Computed values

| compound | case | theory | remark | result |
|---|---|---|---|---|
| amorphous InGaZnO4 of low density (5.24 g/cm³) | O atom (bonded to 2 In and 2 Ga; to 2 In and 1 Ga without the defect; 2.75 Å from the defect) at an O vacancy holding two H (charge 0; as two H on metals; the missing O was bonded to 1 In, 1 Ga and 1 Zn; nearest metals Ga at 1.7 Å, Zn at 1.8 Å, In at 2.7 Å, Zn at 2.8 Å and In at 3.5 Å) | DFT (r2SCAN) | not checked against measurements; a learned potential made the glass; with the core hole its sign may differ | initial-state O 1s binding-energy shift (relative to its element's mean in the defect-free film) 0.14 eV; initial-state O 1s binding-energy shift (relative to the same atom without the defect) 0.22 eV |
| BuNH2 adsorbed on Si(100)-(2×1), with one OH and one H on each dimer, and every OH on the same side of the row | molecular adsorption, coverage 0.85 nm⁻² | r²SCAN+rVV10 | not checked against measurements | adsorption energy (negative if bound) -0.95 eV |
| Ca+Hf co-substituted AlN in the zinc blende structure (cation site fractions: Ca 16.7%, Hf 16.7%) | zero external stress, random alloy modelled by one Al32Ca8Hf8N48 SQS | r²SCAN+rVV10 | not checked against measurements | lattice constant a 4.596 Å |
| amorphous Al2O3 with an areal fluorine density of 7.2 atoms/nm² | etch step *AlF2 + *O + HF(g) + H2O(g) → *AlF2-F + *O-H + H2O(g) (HF splitting its H-F bond over AlF2 and O, with H2O as the proton's relay), starting bonds around the site's Al atom, in Å: r(Al–F) = 1.65 and 1.72, r(Al–O) = 1.79 and 1.82, lateral cell area 1.11 nm² | r²SCAN+rVV10 | not checked against measurements; one patch of a glass that a learned potential made; one site of one small amorphous model; the surface is metastable, as it has a lower form | co-adsorption energy of both molecules before reaction (negative if bound) -2.28 eV |